First-principles data

Task: estimate the LAK result for Au6PdMg in I4/mmm.
Answer: density of electronic states g(E) within roughly 0.2 eV on either side of the Fermi level 0.284 states/eV per atom

Q: What does r2SCAN give for AlZn3Sr2 in P-6m2?
A: The density of electronic states g(E) within roughly 0.2 eV on either side of the Fermi level is 0.626 states/eV per atom, the direction-averaged Drude plasma frequency is 4.936 eV, the ħω_p,ab is 5.203 eV, the c-axis Drude plasma frequency is 4.354 eV, the direction-averaged ρλ is 12.95 10⁻¹⁶ Ω m² and the basal-plane resistivity scaling figure of merit (ρ_0λ) is 11.71 10⁻¹⁶ Ω m².

Q: What does r²SCAN+SOC give for Ag2YLa in Fm-3m?
A: The density of electronic states g(E) within roughly 0.2 eV on either side of the Fermi level is 0.684 states/eV per atom and the average electron speed at the Fermi level is 4.018 10⁵ m/s.

Task: estimate the vdW-DF-cx result for MgPt2In in P4/mmm (on the lattice of MgNi2In).
Answer: density of electronic states g(E) within roughly 0.2 eV on either side of the Fermi level 0.364 states/eV per atom and average electron speed at the Fermi level 8.147 10⁵ m/s

Q: What does SOGGA11 give for Al5Ta in Amm2?
A: The density of electronic states g(E) within roughly 0.2 eV on either side of the Fermi level is 0.380 states/eV per atom, the direction-averaged Drude plasma frequency is 5.261 eV and the direction-averaged ρλ is 13.52 10⁻¹⁶ Ω m².

Task: estimate the SOGGA result for RhLaAs in I41md (-0.75% biaxial strain in the (001) plane).
Answer: density of electronic states g(E) within roughly 0.2 eV on either side of the Fermi level 0.545 states/eV per atom, E_strained − E_unstrained 0.877 meV/atom and average of the two in-plane principal stresses (tension taken as positive) -0.837 GPa

Q: What does v2-sregTM give for V3ZrC4 in Pmm2 (on the lattice of TiV3C4)?
A: The density of electronic states g(E) within roughly 0.2 eV on either side of the Fermi level is 0.469 states/eV per atom.

Q: What does rev-vdW-DF2 give for MoWGe4 in Cmmm?
A: The density of electronic states g(E) within roughly 0.2 eV on either side of the Fermi level is 0.304 states/eV per atom.

Q: What does LDA give for LaCr2Si2C in P4/mmm (-1% uniaxial strain along [001])?
A: The density of electronic states g(E) within roughly 0.2 eV on either side of the Fermi level is 0.695 states/eV per atom, the E_strained − E_unstrained is 1.248 meV/atom and the longitudinal stress in uniaxial tension (+) or compression (−) is -2.835 GPa.

Task: estimate the SCAN+rVV10 result for Zr4WCr in P4/mmm.
Answer: density of electronic states g(E) within roughly 0.2 eV on either side of the Fermi level 1.296 states/eV per atom, DOS spin polarization near E_F 3.73 % and largest local spin magnetic moment μ_spin 3.254 Bohr magnetons

Q: What does MS2 give for InBPSb in R3m?
A: The density of electronic states g(E) within roughly 0.2 eV on either side of the Fermi level is 0.217 states/eV per atom.

Task: estimate the mBEEF result for AgNiLa2 in R3m.
Answer: density of electronic states g(E) within roughly 0.2 eV on either side of the Fermi level 0.827 states/eV per atom and average electron speed at the Fermi level 2.935 10⁵ m/s

Q: What does PBEsol give for RuCaN in P42/mmc?
A: The density of electronic states g(E) within roughly 0.2 eV on either side of the Fermi level is 0.545 states/eV per atom, the arithmetic mean of the Voigt and Reuss shear moduli is 69.91 GPa, the E_Hill is 177.6 GPa, the second-order elastic constant C11 is 419.4 GPa, the second-order elastic constant C12 is 76.77 GPa and the second-order elastic constant C13 is 61.25 GPa.

Q: What does HSE12s give for Pt2ZrMgSr in I-4m2?
A: The density of electronic states g(E) within roughly 0.2 eV on either side of the Fermi level is 0.622 states/eV per atom.

Q: What does LDA give for Al3NiPtRu in P4mm?
A: The density of electronic states g(E) within roughly 0.2 eV on either side of the Fermi level is 0.292 states/eV per atom.

Task: estimate the r²SCAN+SOC result for In5NAs3Sb in R3m (at 0.5 GPa).
Answer: density of electronic states g(E) within roughly 0.2 eV on either side of the Fermi level 0.073 states/eV per atom

Task: estimate the PBEsol result for ZnCoHf in Cmcm.
Answer: density of electronic states g(E) within roughly 0.2 eV on either side of the Fermi level 0.534 states/eV per atom

Q: What does r2SCAN give for rubidium hexafluorotungstate(V) in R-3 (on the lattice of RbCrF6) (remark: doubtful: the cells may be in different spin or electronic states, so their differences needn't come from the stated change)?
A: The density of electronic states g(E) within roughly 0.2 eV on either side of the Fermi level is 1.895 states/eV per atom.

Q: What does PBEsol give for CoCuP in F-43m?
A: The density of electronic states g(E) within roughly 0.2 eV on either side of the Fermi level is 0.789 states/eV per atom, the average electron speed at the Fermi level is 4.558 10⁵ m/s, the arithmetic mean of the Voigt and Reuss shear moduli is 61.04 GPa, the E_Hill is 165.4 GPa, the second-order elastic constant C11 is 254.6 GPa and the second-order elastic constant C12 is 157.4 GPa.

Task: estimate the r2SCAN result for Sn3Ge2Si in P3m1.
Answer: density of electronic states g(E) within roughly 0.2 eV on either side of the Fermi level 0.010 states/eV per atom

Task: estimate the HSE12s result for Zr2S in P-3m1.
Answer: density of electronic states g(E) within roughly 0.2 eV on either side of the Fermi level 0.281 states/eV per atom and average electron speed at the Fermi level 4.983 10⁵ m/s

Task: estimate the LDA result for SnIn2CuSr in I4mm.
Answer: density of electronic states g(E) within roughly 0.2 eV on either side of the Fermi level 0.266 states/eV per atom

Task: estimate the r2SCAN result for CSi2 in Imm2.
Answer: density of electronic states g(E) within roughly 0.2 eV on either side of the Fermi level 0.126 states/eV per atom

Q: What does BEEF-vdW give for ZnInV4C2 in P-6m2?
A: The density of electronic states g(E) within roughly 0.2 eV on either side of the Fermi level is 0.542 states/eV per atom.

Task: estimate the r²SCAN+rVV10 result for TaTiB2 in Amm2.
Answer: density of electronic states g(E) within roughly 0.2 eV on either side of the Fermi level 0.359 states/eV per atom, average electron speed at the Fermi level 4.981 10⁵ m/s, direction-averaged Drude plasma frequency 5.014 eV and direction-averaged ρλ 10.99 10⁻¹⁶ Ω m²

Task: estimate the HSE06 result for Nb3CuN in Pm-3m (on the lattice of Nb3AuN).
Answer: density of electronic states g(E) within roughly 0.2 eV on either side of the Fermi level 0.731 states/eV per atom

Q: What does LDA give for LiO8 in P-1?
A: The density of electronic states g(E) within roughly 0.2 eV on either side of the Fermi level is 0.273 states/eV per atom.

Task: estimate the MS-B86bl result for ditantalum boride in R3m.
Answer: density of electronic states g(E) within roughly 0.2 eV on either side of the Fermi level 0.610 states/eV per atom

Q: What does r2SCAN give for GaAl4N2As3 in R3m (+1.5% biaxial strain in the (0001) plane)?
A: The density of electronic states g(E) within roughly 0.2 eV on either side of the Fermi level is 0.035 states/eV per atom, the E_strained − E_unstrained is 4.708 meV/atom and the average of the two in-plane principal stresses (tension taken as positive) is 2.825 GPa.

Q: What does SG4 give for lutecium in P63/mmc (+3% biaxial strain in the (11-20) plane)?
A: The density of electronic states g(E) within roughly 0.2 eV on either side of the Fermi level is 1.800 states/eV per atom, the average electron speed at the Fermi level is 2.767 10⁵ m/s, the E_strained − E_unstrained is 15.37 meV/atom and the average of the two in-plane principal stresses (tension taken as positive) is 2.904 GPa.

Task: estimate the HSE06 result for CaPtTe in I41md.
Answer: density of electronic states g(E) within roughly 0.2 eV on either side of the Fermi level 0.210 states/eV per atom, second-order elastic constant C11 101.4 GPa, second-order elastic constant C12 43.20 GPa, second-order elastic constant C13 61.20 GPa, second-order elastic constant C33 150.1 GPa and second-order elastic constant C44 -1.14 GPa

Q: What does LDA give for ZrNbSn in I4/mmm (+2% biaxial strain in the (110) plane)?
A: The density of electronic states g(E) within roughly 0.2 eV on either side of the Fermi level is 0.577 states/eV per atom, the E_strained − E_unstrained is 16.75 meV/atom and the average of the two in-plane principal stresses (tension taken as positive) is 6.287 GPa.